Computed values

* MoN2Ti [P4/mmm, #123]: SevenNet-l3i5 (machine-learned potential) (remark: without LO-TO splitting) top zone-centre optical mode 408 cm^-1
* Al5InN6 [P3m1, #156]: WC calculated E_gap 1.5 eV